Calculations on the (100) surface of Sr3Al2Sn2 (Immm) (6.7 Å film) with r²SCAN yield a work function of 3.2 eV.

Calculations on the (001) surface of IrIn2O6 (P42/mnm) (4.9 Å film) with DFT-LDA (remark: doubtful) yield a work function of 4.8 eV.

With HSEsol, we obtain for MnFe₃Co(010) surface (Imm2, No. 44) (3.5 Å film) a work function of 4.4 eV.

Calculations on Mg₆PtAg₂(10-11) surface (P-3m1, No. 164) (11.0 Å film) with mBEEF yield a work function of 3.5 eV.

Calculations on NbRhNi₂(001) surface (Pmmn, No. 59) (4.6 Å film) with r²SCAN yield a work function of 4.4 eV.

Calculations on SrIn₂Bi(100) surface (Pmmn, No. 59) (9.7 Å film) with r²SCAN+SOC yield a work function of 3.5 eV.

Calculations on Hf₄O(110) surface (Fdd2, No. 43) (14.9 Å film) with HSE yield a work function of 3.4 eV.

Calculations on ZrCoSi(001) surface (Pnma, No. 62) (17.6 Å film) with r²SCAN yield a work function of 3.4 eV.

Calculations on CoPt₂Ni₃(10-10) surface (P-3m1, No. 164) (9.1 Å film) with DFT-LDA yield a work function of 5.1 eV.

Calculations on LaPt₂Zn₂(100) surface (I4/mmm, No. 139) (6.0 Å film) with GGA-PBEsol (remark: doubtful) yield a work function of 3.8 eV.

With rMS-RPBEl, we obtain for the (010) surface of MnP-type WP (Pnma) (8.1 Å film) a work function of 4.4 eV.

Calculations on the (100) surface of WRu3 (I4/mmm) (5.7 Å film) with GGA-PBEsol yield a work function of 4.9 eV.

With HSE, we obtain for the (010) surface of Sc4FeTe (C2/c) (12.1 Å film) a work function of 3.1 eV.

With HSE, we obtain for Pt₂Au(100) surface (I4/mmm, No. 139) (8.4 Å film) a work function of 5.2 eV.

With r²SCAN, we obtain for the (001) surface of Fe3Ni4 (Immm) (8.7 Å film) a work function of 4.4 eV.

With r²SCAN+SOC, we obtain for La₄YCu₅(110) surface (P4/mmm, No. 123) (10.0 Å film) a work function of 2.8 eV.

With GGA-PBEsol, we obtain for a film, in (110) orientation, of Ta₂WCu (about 9 Å thick, with Ag for the outermost Cu) a work function of 5.0 eV.

Calculations on V₂Ti₂O₇(010) surface (C2/m, No. 12) (8.6 Å film) with r²SCAN yield a work function of 4.8 eV.

Calculations on a nanosheet of BaPbI (R-3m, No. 166) (1 layer) with DFT-LDA (remark: doubtful) yield a work function of 4.9 eV.

Calculations on the (010) surface of Ca6AgGa5 (Cmmm) (7.7 Å film) with r²SCAN yield a work function of 3.5 eV.

With HSEsol, we obtain for the (11-20) surface of Ba2AgSi (R3m) (4.6 Å film) a work function of 2.5 eV.

Calculations on the (010) surface of WAs2 (C2/m) (6.6 Å film) with r²SCAN yield a work function of 4.8 eV.

Calculations on Y₄AuCu₂Zn(10-10) surface (R-3m, No. 166) (5.7 Å film) with HSE yield a work function of 3.2 eV.

Calculations on ZnHfN₂(10-10) surface (R-3m, No. 166) (9.5 Å film) with GGA-PBEsol yield a work function of 4.5 eV.

Calculations on Pu₂Pd₂In(100) surface (P4/mbm, No. 127) (11.1 Å film) with r²SCAN (remark: not the ground state) yield a work function of 3.0 eV.

With GGA-PBEsol, we obtain for CaPtAl(100) surface (P4/nmm, No. 129) (6.3 Å film) a work function of 3.5 eV.

Calculations on a film, in (001) orientation, of ScIrAl₂ (about 14 Å thick (on the ordered crystal's own axes), with Tl for the outermost Al) with r²SCAN yield a work function of 4.0 eV.

With DFT-LDA, we obtain for V₂Mo(110) surface (I4/mmm, No. 139) (6.4 Å film) a work function of 5.3 eV.

Calculations on Ti₃VC₂Sb₂(11-20) surface (P3m1, No. 156) (6.4 Å film) with r²SCAN yield a work function of 4.1 eV.

With r²SCAN+rVV10, we obtain for V₄MoMn₅(110) surface (P4/mmm, No. 123) (8.1 Å film) a work function of 4.9 eV.

With HSE, we obtain for a film, in (001) orientation, of Sr₃AgIn (about 11 Å thick ({110} on the underlying tetragonal axes), with Sn for the outermost In) a work function of 3.0 eV.

With r²SCAN+SOC, we obtain for the (100) surface of BaZn2AlGe (I4mm) (13.3 Å film) a work function of 3.3 eV.